Relaxed structures from a DFT study of the aqueous cleavage of the Si-O bond of Si(C6H5)(OH)2-OSiH3 (a cluster model of a low-k film or a silane's monolayer) by water; 3 further explicit waters

They can include metastable forms and fragments. Learned potentials proposed many of the starting structures.

The reactants' complex (6 C, 18 H, 7 O and 2 Si atoms, singlet), relaxed in B3LYP-D4 in a continuum of water:
33
pbc="F F F"
O -0.44 1.411 -2.165
Si -0.28 1.738 -0.564
O 1.232 2.238 -0.181
C -0.769 0.263 0.454
C -1.784 -0.611 0.013
C -2.155 -1.726 0.771
C -1.516 -1.988 1.989
C -0.513 -1.127 2.447
C -0.145 -0.013 1.686
O -1.265 3.008 -0.269
Si -2.587 3.558 0.541
O 3.072 0.338 -0.816
O 2.646 -1.87 0.685
O 0.687 -2.671 -1.066
O 1.363 -0.562 -2.755
H 0.151 0.698 -2.511
H 1.969 1.601 -0.366
H -2.286 -0.424 -0.94
H -2.941 -2.394 0.41
H -1.802 -2.861 2.58
H -0.014 -1.327 3.399
H 0.645 0.646 2.055
H -3.743 3.619 -0.384
H -2.291 4.916 1.054
H -2.907 2.654 1.672
H 3.006 -0.443 -0.202
H 4.015 0.541 -0.903
H 1.91 -2.218 0.119
H 2.221 -1.637 1.525
H 0.856 -1.973 -1.74
H -0.17 -2.431 -0.677
H 1.71 -0.714 -3.647
H 2.125 -0.24 -2.212

The products' complex (6 C, 18 H, 7 O and 2 Si atoms, singlet), relaxed in B3LYP-D4 in a continuum of water:
33
pbc="F F F"
O -1.668 -1.394 1.244
Si -0.847 -0.062 1.705
O -1.471 0.236 3.2
C -1.058 1.331 0.496
C -0.173 2.429 0.5
C -0.312 3.469 -0.423
C -1.339 3.428 -1.372
C -2.227 2.348 -1.392
C -2.088 1.31 -0.465
O 2.062 -0.383 -0.472
Si 1.865 0.546 -1.834
O -0.965 -2.415 -1.139
O 1.62 -3.015 -0.441
O 0.77 -0.342 1.904
O 1.532 -3.004 2.264
H -1.45 -1.793 0.359
H 1.625 -3.162 0.542
H 0.642 2.471 1.228
H 0.385 4.311 -0.405
H -1.446 4.239 -2.098
H -3.03 2.312 -2.134
H -2.786 0.47 -0.497
H 2.41 1.884 -1.52
H 0.442 0.654 -2.229
H 2.627 -0.056 -2.96
H -1.476 -3.195 -1.404
H -0.049 -2.744 -0.977
H 2.229 -3.663 -0.826
H 1.966 -1.372 -0.553
H 1.312 -0.256 1.077
H -1.131 0.997 3.695
H 1.231 -2.067 2.28
H 0.799 -3.511 2.647

An intermediate (6 C, 18 H, 7 O and 2 Si atoms, singlet), relaxed in B3LYP-D4 in a continuum of water:
33
pbc="F F F"
O 0.021 -2.697 0.084
Si 1.164 -1.44 0.185
O 2.699 -1.542 -0.515
C 0.606 0.214 0.892
C 1.195 1.423 0.476
C 0.793 2.651 1.013
C -0.23 2.697 1.969
C -0.836 1.506 2.39
C -0.413 0.281 1.862
O 0.585 -0.918 -1.498
Si 1.414 -0.974 -2.918
O -2.607 -2.025 -0.102
O 1.703 -2.111 1.734
O -1.765 -0.133 -1.626
O -2.162 2.268 -0.707
H 0.078 -3.276 0.859
H 3.361 -1.933 0.072
H 1.982 1.41 -0.283
H 1.272 3.576 0.681
H -0.551 3.655 2.386
H -1.638 1.534 3.132
H -0.89 -0.638 2.212
H 0.446 -0.584 -3.98
H 1.917 -2.332 -3.243
H 2.542 -0.011 -2.972
H -2.905 -1.734 0.774
H -1.673 -2.337 0.029
H -2.236 -0.8 -1.014
H 2.275 -1.518 2.24
H -1.933 2.94 -1.368
H -0.738 -0.418 -1.574
H -1.886 0.801 -1.248
H -1.591 2.464 0.058

An intermediate (6 C, 18 H, 7 O and 2 Si atoms, singlet), relaxed in B3LYP-D4 in a continuum of water:
33
pbc="F F F"
O 0.577 -1.882 -0.533
Si 0.716 0.065 -1.117
O 0.737 -0.644 -2.627
C -0.895 0.303 -0.203
C -2.104 -0.235 -0.68
C -3.305 -0.027 0.006
C -3.316 0.717 1.192
C -2.122 1.256 1.683
C -0.925 1.055 0.986
O 0.924 1.68 -1.685
Si 0.145 3.112 -1.703
O -0.097 -2.138 2.069
O 2.109 -0.59 2.478
O 2.836 -3.315 -0.903
O 2.129 0.059 -0.201
H 1.407 -2.411 -0.671
H 0.849 0.012 -3.331
H -2.112 -0.826 -1.6
H -4.235 -0.449 -0.383
H -4.253 0.875 1.732
H -2.123 1.836 2.609
H -0.003 1.486 1.385
H 0.758 3.967 -2.752
H 0.265 3.819 -0.401
H -1.301 2.955 -2.01
H -0.889 -1.59 2.187
H 0.308 -2.01 0.418
H 0.654 -1.564 2.365
H 1.948 0.233 2.964
H 3.612 -2.77 -0.692
H 2.955 -3.555 -1.836
H 2.607 0.899 -0.275
H 2.146 -0.323 1.528
